DFT results

DFT-r2SCAN run on orthorhombic Sc3BO6 in Cmc21 finished: powder d_eff = 1.66 pm/V, maximum second-order NLO coefficient d for co-polarized fundamental and SH waves = 2.75 pm/V, nonlinear optical Miller delta δM = 0.048 pm/V
r2SCAN+U and HSE06 run on triclinic Ag2Mn3P4O14 in P-1 finished: position of the strongest infrared absorption band = 1054 cm-1, maximum IR mode intensity = 2004 km/mol, IR intensity summed over all modes = 16216 km/mol, largest ωLO among the polar modes = 1215 cm-1
DFT-r2SCAN run on SrCa3(CO3)4 in R32 finished: no = 1.659, refractive index for light polarized along the c axis = 1.494
r2SCAN + spin-orbit coupling run on rhombohedral MgSb2Te4 in R-3m, electrons as charge carriers (remark: The undoped crystal's own electrons and holes change the coefficient by 10 μV/K or more up to 10¹⁸ per cm³ at 600 K and up to 10¹⁹ at 900 K, and the second set's often at heavier doping and lower temperature too. Those values hang on the gap, and on giving electrons and holes the same relaxation time. r2SCAN usually makes a gap too narrow. HSE06 gives these bands a gap of 0.48 eV) finished: Seebeck coefficient at 600 K and a carrier concentration of 1e+18 cm⁻³ = -361 μV/K, Seebeck coefficient at 600 K and a carrier concentration of 1e+19 cm⁻³ = -306 μV/K, Seebeck coefficient at 600 K and a carrier concentration of 1e+20 cm⁻³ = -203 μV/K, Seebeck coefficient at 600 K and a carrier concentration of 1e+21 cm⁻³ = -104 μV/K
r2SCAN + spin-orbit coupling run on BaZnOSe in Cmcm, electrons finished: peak thermoelectric power factor per relaxation time at 300 K = 5.2 ×10¹⁰ W/(m K² s), peak thermoelectric power factor per relaxation time at 600 K = 15 ×10¹⁰ W/(m K² s), peak thermoelectric power factor per relaxation time at 900 K = 26 ×10¹⁰ W/(m K² s)
DFT-r2SCAN run on AlTa2C MAX phase in P63/mmc finished: phonon cutoff energy = 86 meV
r2SCAN+rVV10 run on Ba2CaGa2As4 in C2/m, at 600 K finished: median speed of heat-carrying phonons along the highest-κ direction = 1.4 km s⁻¹, median heat-carrier lifetime in the most thermally conductive direction = 3.8 ps
DFT-r2SCAN run on Nb4N5 in I4/m finished: intrinsic resistivity at 300 K = 110 uOhm cm
r2SCAN + spin-orbit coupling run on tetragonal GaRh5Sc2B2 in P4/mbm, p-type conduction (remark: The undoped crystal's own electrons and holes change the coefficient by 10 μV/K or more up to 10²¹ per cm³ at 300 K, up to 10²¹ at 600 K and up to 10²¹ at 900 K, and the second set's often at heavier doping and lower temperature too. Those values hang on the overlap, and on giving electrons and holes the same relaxation time. r2SCAN can close a real gap. HSE06 gives these bands no gap) finished: Seebeck coefficient at 300 K and a carrier concentration of 1e+18 cm⁻³ = 23 μV/K, Seebeck coefficient at 300 K and a carrier concentration of 1e+19 cm⁻³ = 23 μV/K, Seebeck coefficient at 300 K and a carrier concentration of 1e+20 cm⁻³ = 23 μV/K, Seebeck coefficient at 300 K and a carrier concentration of 1e+21 cm⁻³ = 18 μV/K
r2SCAN and HSE06 run on GaRuSbO6 in P42nm finished: highest longitudinal piezoelectric constant e = 0.15 C m⁻², maximum longitudinal piezoelectric strain constant = 0.5 pC/N, largest shear component of the piezoelectric strain tensor = 1.1 pC/N, absolute value of the hydrostatic piezoelectric modulus dh = 0.4 pC/N, longitudinal g_max = 3.7 mV m/N, largest squared electromechanical coupling coefficient for thickness vibration = 0.0 %
DFT-r2SCAN run on trigonal Ba3Si6O9N4 in P3, at 600 K finished: cubic force at classical thermal amplitudes (% of harmonic) = 19, percentage contribution of four-phonon processes to the scattering of heat-carrying phonons = 12, percentage contribution of tunneling to thermal conductivity = 28
DFT-r2SCAN run on tetragonal BiCa4PO in I4mm, at 300 K finished: median heat-carrier MFP = 42 nm, median group velocity of heat-carrying phonons = 2.6 km s⁻¹, median phonon lifetime (heat-carrying modes) = 16 ps
r2SCAN+rVV10 and r2SCAN run on CaMg2BiP in P3m1 finished: electron Fröhlich coupling constant = 0.781, electron-polaron binding energy Eb = 26 meV, effective mass of the electron polaron = 0.49 mₑ, hole Fröhlich coupling constant = 0.652, hole polaron stabilization energy = 22 meV, hole effective mass including the polaron correction = 0.47 mₑ
DFT-r2SCAN run on quadruple perovskite Ru4Cu3NaO12 finished: net magnetization = 0.3 μB per atom
DFT-r2SCAN run on trigonal Sr3Ga3Ge2TaO14 in P321 (remark: signs depend on the cell's orientation) finished: purely electronic Pockels coefficient r11 = 0.39 pm/V, purely electronic Pockels coefficient r41 = 0.00 pm/V
HSE06 + spin-orbit coupling run on triclinic Ba3Te4O11 in P-1, p-type conduction (remark: The holes are so heavy that they may hop rather than move in bands, which the calculation assumes) finished: peak thermoelectric power factor per relaxation time at 300 K = 3.5 ×10¹⁰ W/(m K² s), peak thermoelectric power factor per relaxation time at 600 K = 3.9 ×10¹⁰ W/(m K² s), peak thermoelectric power factor per relaxation time at 900 K = 3.5 ×10¹⁰ W/(m K² s)
r2SCAN + spin-orbit coupling run on rhombohedral Ag3NSeO3 in R3c, electrons as charge carriers (remark: The undoped crystal's own electrons and holes change the coefficient by 10 μV/K or more up to 10¹⁸ per cm³ at 900 K, and the second set's often at heavier doping and lower temperature too. Those values hang on the gap, and on giving electrons and holes the same relaxation time. r2SCAN usually makes a gap too narrow. HSE06 gives these bands a gap of 1.84 eV) finished: Seebeck coefficient at 300 K and a carrier concentration of 1e+18 cm⁻³ = -397 μV/K, Seebeck coefficient at 300 K and a carrier concentration of 1e+19 cm⁻³ = -207 μV/K, Seebeck coefficient at 300 K and a carrier concentration of 1e+20 cm⁻³ = -66 μV/K
DFT-r2SCAN run on tetragonal BeMgSe2 in I-42d finished: position of the strongest infrared absorption band = 422 cm-1, maximum IR mode intensity = 467 km/mol, IR intensity summed over all modes = 1709 km/mol, largest ωLO among the polar modes = 510 cm-1
DFT-r2SCAN run on rhombohedral Zr5CN4 in R-3m finished: energy below which phonons contribute half of the electrical resistivity at 77 K = 20 meV
DFT-r2SCAN run on tetragonal strontium magnesium tungstate finished: fixed-lattice dE_VBM/dT at 300 K = 0.30 meV/K, zero-point renormalization of the valence band maximum at fixed lattice parameters = 289 meV, VBM renormalization at 300 K without thermal expansion = 332 meV
r2SCAN+rVV10 run on tetragonal ZnCdMg2Se4 in I-42m, at 300 K finished: lattice thermal conductivity κL in the a direction = 7.6 W/m-K, κph ∥ b = 7.6 W/m-K, lattice part of the thermal conductivity along c = 6.3 W/m-K
r2SCAN+rVV10 run on rhombohedral SnSe2 (tin diselenide) in R-3m, at 600 K finished: κph = 3.5 W/m-K, isotope-pure lattice thermal conductivity (LTC) = 3.5 W/m-K, lattice thermal conductivity of a polycrystal with 100 nm grains = 2.7 W/m-K, lattice thermal diffusivity (D_lat) = 2.3 mm²/s, CV per unit volume = 1.53 MJ/(m³ K), mode-heat-capacity-weighted average anharmonic linewidth as a percentage of frequency = 3.4
DFT-r2SCAN run on monoclinic Al3YCaO7 in P21 finished: 44 component of the elastic stiffness tensor in Voigt notation = 82.6 GPa, 55 component of the elastic stiffness tensor in Voigt notation = 49.1 GPa, 66 component of the elastic stiffness tensor in Voigt notation = 28.8 GPa, 15 component of the elastic stiffness tensor in Voigt notation = -5.1 GPa, 25 component of the elastic stiffness tensor in Voigt notation = -1.0 GPa, 35 component of the elastic stiffness tensor in Voigt notation = -3.6 GPa
DFT-r2SCAN run on PdTiO4 in Cmmm (remark: without LO-TO splitting) finished: highest-frequency Γ mode without LO–TO splitting = 767 cm-1